- La8Au2Ga (C2/m): DFT (r2SCAN) CIELAB lightness 85, CIELAB red-green coordinate a* 0.00, CIELAB b* (+ yellow, − blue) 2, C*_ab 2
- orthorhombic MgLuCsSe3 (#63): r2SCAN+rVV10 E(VB) − E(VB−1) 0.00 eV
- Sr4Mg (I4/m): DFT (r2SCAN) average net Bader charge per Sr atom 0.57 e, average net Bader charge per Mg atom -2.30 e
- monoclinic Hg3Tl2F8 (#12): hybrid DFT (HSE06) computed E_g (direct) 3.01 eV, computed electronic band gap E_g with SOC included 2.89 eV, computed lowest direct bandgap including spin-orbit interaction 2.99 eV
- orthorhombic SrBaSi2 (#26): DFT (r2SCAN) volume 29.6 A^3/atom
- monoclinic PuSr2TlBr8 (#10): r2SCAN+U heat of formation -2.00 eV/atom
- tetragonal Rb3GeCl7 (#127): r2SCAN+rVV10 electron effective mass m* 1.60 m_e
- LiBr·H2O (Cmcm): DFT (r2SCAN) modulus of the hydrogen nuclear quadrupole coupling e²Qq/h 0.255 MHz, highest nuclear quadrupole resonance frequency of hydrogen 0.199 MHz, EFG tensor eigenvalue V_zz for Br 2.75 ×10²¹ V/m², (V_xx − V_yy)/V_zz at the Br site 0.45, modulus of the bromine nuclear quadrupole coupling e²Qq/h 20.5 MHz, highest nuclear quadrupole resonance frequency of bromine 10.6 MHz